Computed values

Cu$_{2}$RuWO$_{6}$ (space group P$\bar{1}$) by r2SCAN meta-GGA -> E$_{f}$ -1.37 eV/atom
Sr$_{2}$MoO$_{4}$ (space group I4/mmm) by r2SCAN+U -> max. atomic moment 1.02 μB, μ_0M_s 0.00 T, energy by which FM order is favored over the best competing order -91 meV per magnetic atom
Tl$_{2}$MgSnTe$_{4}$ (space group P2/m) by r2SCAN+rVV10 -> ρ 7.09 g cm⁻³, energy relative to competing phases 51 meV atom⁻¹, cohesive energy 2.93 eV/atom, DOS(E$_{F}$) 0.40 per eV per atom
NaCaY$_{2}$Mn$_{2}$Zr$_{2}$O$_{12}$ (111) (space group Cc) by r2SCAN meta-GGA (remark: may be polar) -> E$_{surf}$ 1.29 J m⁻²
TiTa$_{3}$Mn$_{8}$ (space group P3m1) by r2SCAN meta-GGA (remark: the magnetic order is undecided) -> max. atomic moment 2.78 μB, μ_0M_s 0.35 T, magnitude of the spin polarization at the Fermi level 14 %
V2AgAl (space group P4/mmm) by r2SCAN meta-GGA -> E$_{f}$ -0.09 eV/atom
Ga$_{2}$O$_{2}$(SeO$_{3}$) (space group P$\bar{1}$) by r2SCAN+rVV10 -> ρ 5.19 g cm⁻³, energy relative to competing phases 10 meV atom⁻¹, cohesive energy 4.50 eV/atom
CaHfO (space group P$\bar{3}$m1) by r2SCAN meta-GGA -> net magnetization 0.00 μB per atom
In$_{2}$V$_{2}$Te$_{5}$ (space group P6$_{3}$mc) by r2SCAN+rVV10 -> max. atomic moment 2.02 μB, μ_0M_s 0.18 T, energy by which FM order is favored over the best competing order 4 meV per magnetic atom
CuMgNiCoSe$_{4}$ (space group R3m) by r2SCAN+rVV10 -> ρ 6.13 g cm⁻³, energy relative to competing phases 107 meV atom⁻¹, cohesive energy 3.85 eV/atom, DOS(E$_{F}$) 0.42 per eV per atom
V$_{5}$PdSb$_{3}$ (space group P6$_{3}$/mcm) by r2SCAN meta-GGA (remark: the magnetic order is undecided) -> max. atomic moment 2.31 μB, μ_0M_s 0.34 T, magnitude of the spin polarization at the Fermi level 37 %
RbAcTe$_{2}$ (space group Fm$\bar{3}$m) by r2SCAN+rVV10 -> modulus of rigidity 22 GPa, elastic modulus (E) 57 GPa
Re3HSe4 (space group C2/m), (130) surface by r2SCAN+rVV10 -> E$_{surf}$ 0.49 J m⁻²
MnCo$_{3}$ (space group Immm) by r2SCAN meta-GGA -> mean atomic volume 11.5 A^3/atom
GaNbSbO5 (space group P21/c) by r2SCAN+rVV10 -> E$_{f}$ -2.21 eV/atom
Mn2GeC (space group P63/mmc), (20-21) surface by GGA-PBEsol -> E$_{surf}$ 1.89 J m⁻²
LuSc3O6 (space group Pcca) by r2SCAN meta-GGA -> net magnetization 0.00 μB per atom
TbFeC (space group P4$_{2}$/mmc) by r2SCAN meta-GGA -> E$_{f}$ -0.28 eV/atom
Mg$_{3}$Al$_{3}$N$_{5}$ (space group P1), start: r²SCAN by GW (G0W0 from r2SCAN) -> theoretical band-gap energy 4.38 eV
CdMn3O4 (space group P-43m) by r2SCAN+U -> max. atomic moment 4.04 μB, μ_0M_s 0.00 T, energy by which FM order is favored over the best competing order -100 meV per magnetic atom
WRe$_{4}$OsC$_{4}$ (space group P$\bar{6}$m2) by r2SCAN meta-GGA -> ρ 17.72 g cm⁻³, energy relative to competing phases 116 meV atom⁻¹, cohesive energy 7.65 eV/atom, DOS(E$_{F}$) 0.38 per eV per atom
Mn$_{8}$Co$_{16}$Si$_{7}$As (space group Fm$\bar{3}$m) by r2SCAN meta-GGA -> max. atomic moment 3.15 μB, μ_0M_s 1.36 T, magnitude of the spin polarization at the Fermi level 100 %, energy by which FM order is favored over the best competing order 95 meV per magnetic atom
Cd2Sc2O5 (space group Pmn21) by r2SCAN meta-GGA -> ρ 5.60 g cm⁻³, energy relative to competing phases 97 meV atom⁻¹, cohesive energy 5.32 eV/atom
Sc$_{2}$Ga$_{3}$N$_{5}$ (space group Pmn2$_{1}$) by r2SCAN meta-GGA -> ρ 5.28 g cm⁻³, energy relative to competing phases 113 meV atom⁻¹, cohesive energy 5.20 eV/atom